Computed values

crystal; case; method; remark; ω_harm (intensity-weighted mean) [cm⁻¹]
α-cristobalite SiO2(101) with 4.9 single silanols per nm²; "band of the Si-O stretch of OH bonded to Si (mixed with the bend of OH bonded to Si; motion of the slab's own bonds; 5 modes per cell) at the reacting site before the step O-H* + SiH3(NiPr2) → O-SiH3* + HNiPr2, 1.6 nm² cell"; DFT-PBEsol; such values missed their lab check in r2SCAN+rVV10; 905